compound; space group; method; result
Sr2AuSi3; Fmmm; r2SCAN; "mean Bader basin volume (Sr) 19.3 Å³; mean Bader basin volume (Au) 30.4 Å³; mean Bader basin volume (Si) 24.2 Å³"
AuCaZn; Imm2; r2SCAN; "mean Bader basin volume (Ca) 14.1 Å³; mean Bader basin volume (Au) 30.8 Å³; mean Bader basin volume (Zn) 19.4 Å³"
VCrPt6; P-6m2; r2SCAN; "mean Bader basin volume (V) 9.1 Å³; mean Bader basin volume (Cr) 9.4 Å³; mean Bader basin volume (Pt) 16.7 Å³"
Al2S4V; C2/m; r2SCAN; "mean Bader basin volume (Al) 4.6 Å³; mean Bader basin volume (V) 11.1 Å³; mean Bader basin volume (S) 25.1 Å³"
CoMgSn4; I4/mcm; r2SCAN; "mean Bader basin volume (Mg) 6.5 Å³; mean Bader basin volume (Co) 16.1 Å³; mean Bader basin volume (Sn) 26.9 Å³"
BiSSc2; R3m; r2SCAN; "mean Bader basin volume (Sc) 12.2 Å³; mean Bader basin volume (Bi) 36.5 Å³; mean Bader basin volume (S) 26.4 Å³"
Ba3Rh2Zn4; C2/m; r2SCAN; "mean Bader basin volume (Ba) 29.0 Å³; mean Bader basin volume (Rh) 28.1 Å³; mean Bader basin volume (Zn) 22.8 Å³"
BaS2Se; P-42_1m; r2SCAN+rVV10; "mean Bader basin volume (Ba) 25.2 Å³; mean Bader basin volume (Se) 24.0 Å³; mean Bader basin volume (S) 26.2 Å³"
Ca2Cu9Zn3; C222; r2SCAN; "mean Bader basin volume (Ca) 12.3 Å³; mean Bader basin volume (Cu) 15.0 Å³; mean Bader basin volume (Zn) 13.9 Å³"
AlPtSc2; Pmm2; r2SCAN; "mean Bader basin volume (Sc) 11.3 Å³; mean Bader basin volume (Pt) 30.0 Å³; mean Bader basin volume (Al) 21.2 Å³"
benitoite-type KMgO9P3; -; r2SCAN; "mean Bader basin volume (K) 20.2 Å³; mean Bader basin volume (Mg) 4.7 Å³; mean Bader basin volume (P) 2.9 Å³; mean Bader basin volume (O) 16.5 Å³"
Ni2PdSi; Cmcm; r2SCAN; "mean Bader basin volume (Ni) 11.3 Å³; mean Bader basin volume (Pd) 15.9 Å³; mean Bader basin volume (Si) 9.7 Å³"
Mg3Pd; Pmmn; r2SCAN; "mean Bader basin volume (Mg) 7.5 Å³; mean Bader basin volume (Pd) 50.3 Å³"
Ag2Pd5Pt2; P-1; r2SCAN; "mean Bader basin volume (Pd) 15.2 Å³; mean Bader basin volume (Pt) 17.0 Å³; mean Bader basin volume (Ag) 14.7 Å³"
C5H8O4; C2/c; r2SCAN+rVV10; "mean Bader basin volume (C) 7.0 Å³; mean Bader basin volume (H) 4.8 Å³; mean Bader basin volume (O) 16.0 Å³"
TaSeS; P3m1; r2SCAN+rVV10; "mean Bader basin volume (Ta) 12.8 Å³; mean Bader basin volume (Se) 25.7 Å³; mean Bader basin volume (S) 23.7 Å³"
Br6PY4; Pbam; r2SCAN+rVV10; "mean Bader basin volume (Y) 15.9 Å³; mean Bader basin volume (P) 30.6 Å³; mean Bader basin volume (Br) 37.2 Å³"
Na2Cu2PuS4; C2/m; r2SCAN; "mean Bader basin volume (Na) 9.9 Å³; mean Bader basin volume (Cu) 12.8 Å³; mean Bader basin volume (Pu) 18.2 Å³; mean Bader basin volume (S) 28.8 Å³"
CuF6Ti; C2/c; r2SCAN+U; "mean Bader basin volume (Cu) 8.8 Å³; mean Bader basin volume (Ti) 6.5 Å³; mean Bader basin volume (F) 13.6 Å³"
SrCuSbS3; Pbam; r2SCAN; "mean Bader basin volume (Sr) 19.0 Å³; mean Bader basin volume (Cu) 13.6 Å³; mean Bader basin volume (Sb) 25.7 Å³; mean Bader basin volume (S) 27.7 Å³"
Bi4GeSc5; I4/m; r2SCAN+rVV10; "mean Bader basin volume (Sc) 12.6 Å³; mean Bader basin volume (Ge) 34.5 Å³; mean Bader basin volume (Bi) 39.6 Å³"
As3HfNa5; P2_1/c; r2SCAN; "mean Bader basin volume (Na) 10.7 Å³; mean Bader basin volume (Hf) 17.4 Å³; mean Bader basin volume (As) 49.3 Å³"
Rh; Fm-3m; r2SCAN; mean Bader basin volume (Rh) 13.7 Å³
CS3Sc8; R-3m; r2SCAN; "mean Bader basin volume (Sc) 16.7 Å³; mean Bader basin volume (C) 29.7 Å³; mean Bader basin volume (S) 25.7 Å³"